Computed values

amorphous Al2O3 with 7.2 OH/nm², reaction Ru(tmm)(CO)3 → Ru(tmm)(CO)2* + CO (Ru(tmm)(CO)3 = tricarbonyl(trimethylenemethane)ruthenium) at a full inhibitor layer of aniline (bound by aniline + OH* → C6H6N* + H2O; 4.5 per nm²), less one molecule per cell,, 10 Pa gas pressure, 1.11 nm² cell by transition-state theory on rev-vdW-DF2//r2SCAN+rVV10 (remark: not checked against measurements; from a constrained structure, not a true saddle; one patch of a glass that a learned potential made; the slab has a lower form; with estimated vibrations) → log10(k/s⁻¹) from the adsorbed state at 250 °C -21.9
amorphous SiO2 with 4.1 OH/nm², reaction O-H* + MoOCl4 → O-MoOCl3* + HCl at a full inhibitor layer of butylphosphonic acid (bound by BuPO3H2 + OH* → PC4H10O3* + H2O; 3.4 per nm²), 10 Pa gas pressure, 1.45 nm² cell by transition-state theory on HSE06-D3(BJ)//r2SCAN+rVV10 (remark: not checked against measurements; from a constrained structure, not a true saddle; one patch of a glass that a learned potential made; the slab has a lower form; the true top may be higher; with estimated vibrations) → log10(k/s⁻¹) from the adsorbed state at 400 °C -11.0
Si(100)-(2×1) surface with one NH2 and one H per dimer and all NH2 groups aligned on one side of the row, reaction Si-H* + aniline → Si-NHPh* + H2, 10 Pa gas pressure, 1.18 nm² cell by transition-state theory on optB88-vdW//r2SCAN+rVV10 (remark: r2SCAN+rVV10 missed its lab check on sticking probabilities; with estimated vibrations) → log10(k/s⁻¹) from the adsorbed state at 250 °C -6.5
W (110), bare, reaction [S]* + SiH3(NiPr2) → NiPr2* + [S]SiH3 (SiH3(NiPr2) = (diisopropylamino)silane) at a full inhibitor layer of butanethiol (bound by BuSH → C4H9* + S* + ½ H2; 2.7 per nm²), 10 Pa gas pressure, 1.48 nm² cell by transition-state theory on optB88-vdW//r2SCAN+rVV10 (remark: not checked against measurements; from a constrained structure, not a true saddle; with estimated vibrations) → log10(k/s⁻¹) from the adsorbed state at 250 °C -28.1
Pt (111), bare, reaction aniline → C6H6N* + H* (by C-H scission), 10 Pa gas pressure, 1.07 nm² cell by transition-state theory on optB88-vdW//r2SCAN+rVV10 (remark: r2SCAN+rVV10 missed its lab check on sticking probabilities; its electronic state is in doubt; with estimated vibrations) → log10(k/s⁻¹) from the adsorbed state at 250 °C -0.9
amorphous TiO2 with 4.1 OH/nm², reaction C3H9Si* + H2 → C3H10Si + H* at a full inhibitor layer of (dimethylamino)trimethylsilane (bound by SiMe3(NMe2) + H* → SiC3H9* + C2H7N; 3.4 per nm²), 10 Pa gas pressure, 1.46 nm² cell by transition-state theory on HSE06-D3(BJ)//r2SCAN+rVV10 (remark: r2SCAN+rVV10 missed its lab check on layers' densities and losses; one patch of a glass that a learned potential made; with estimated vibrations) → log10(k/s⁻¹) from the adsorbed state at 250 °C -11.1
Cu (111), bare, reaction SiH3(NiPr2) → C6H16NSi* + H* (by C-H scission; SiH3(NiPr2) = (diisopropylamino)silane) at a full inhibitor layer of butanethiol (bound by BuSH → C4H9S* + ½ H2; 6.1 per nm²), less one molecule per cell,, 10 Pa gas pressure, 1.48 nm² cell by transition-state theory on rev-vdW-DF2//r2SCAN+rVV10 (remark: not checked against measurements; with estimated vibrations) → log10(k/s⁻¹) from the adsorbed state at 250 °C -14.7
TiN(111) with θ(O) = 1 at the next N sites and θ(H) = 1/3 on top of the O, reaction O-H* + HfCp2Cl2 → O-Hf(C5H5)Cl2* + CpH (HfCp2Cl2 = dichlorobis(cyclopentadienyl)hafnium), 10 Pa gas pressure, 0.93 nm² cell by transition-state theory on optB88-vdW//r2SCAN+rVV10 (remark: r2SCAN+rVV10 missed its lab check on sticking probabilities; a structure isn't fully relaxed; the path was followed in a higher electronic state; with estimated vibrations) → log10(k/s⁻¹) from the adsorbed state at 250 °C -3.1
amorphous HfO2 with 6.7 OH/nm², reaction O-[C4H12NSi]* + Hf(OtBu)4 → O-Hf(OtBu)3* + [C4H12NSi]OtBu (Hf(OtBu)4 = tetrakis(tert-butoxo)hafnium) at a full inhibitor layer of bis(dimethylamino)dimethylsilane (bound by SiMe2(NMe2)2 + H* → SiC4H12N* + C2H7N; 1.7 per nm²), less one molecule per cell,, 10 Pa gas pressure, 1.19 nm² cell by transition-state theory on ωB97M-V//r2SCAN+rVV10 (remark: not checked against measurements; crowded by its periodic images; from a constrained structure, not a true saddle; one patch of a glass that a learned potential made; with estimated vibrations) → log10(k/s⁻¹) from the adsorbed state at 250 °C -2.8
amorphous Si3N4 with 4.3 NH2 and 4.3 NH per nm², reaction PhSH → SPh* + H* (by S-H scission, opening one of the surface's Si-N bonds; PhSH = benzenethiol), 1.16 nm² cell, gas at 10 Pa by transition-state theory on ωB97M-V//r2SCAN+rVV10 (remark: r2SCAN+rVV10 missed its lab check on sticking probabilities; a lower path may exist; its edge-sharing tetrahedra may be unusually reactive; one patch of a glass that a learned potential made; the slab has a lower form; with estimated vibrations) → log10(k/s⁻¹) from the adsorbed state at 250 °C 3.9
amorphous WO3 with 4.1 × 10¹⁴ OH/cm² (model of W native oxide), reaction O-H* + Hf(NMe2)4 → O-Hf(NMe2)3* + HNMe2 (Hf(NMe2)4 = tetrakis(dimethylamido)hafnium) at a full inhibitor layer of bis(dimethylamino)dimethylsilane (bound by SiMe2(NMe2)2 + 2 H* → SiC4H13N* + C2H7N; 2.0 per nm²), less one molecule per cell,, 10 Pa gas pressure, 1.46 nm² cell by transition-state theory on optB88-vdW//r2SCAN+rVV10 (remark: not checked against measurements; from a constrained structure, not a true saddle; one patch of a glass that a learned potential made; the true top may be higher; with estimated vibrations) → log10(k/s⁻¹) from the adsorbed state at 250 °C 0.1
bare Mo(110), reaction Mo(cht)(CO)3 → Mo(cht)(CO)2* + CO* (Mo(cht)(CO)3 = tricarbonyl(cycloheptatriene)molybdenum) at a full inhibitor layer of butanethiol (bound by BuSH → C4H9S* + ½ H2; 5.9 per nm²), 1.54 nm² cell, gas at 10 Pa by transition-state theory on optB88-vdW//r2SCAN+rVV10 (remark: not checked against measurements; from a constrained structure, not a true saddle; the inhibitors move aside, over an unknown barrier; the top may be a constrained point on the way into the layer; with estimated vibrations) → log10(k/s⁻¹) from the adsorbed state at 250 °C -50.6